Ba5BiIr4O18 (space group P1) was studied in PBEsol, where its largest atomic moment equals 0.80 μB and its magnetisation equals 0.00 T. Rh4Pt5 (space group I4/mmm) (non-spin-polarized) was studied in r2SCAN, where its density equals 17.54 g/cm³, its cohesive energy equals 5.59 eV/atom and its states at Fermi level equals 1.715 per eV per atom.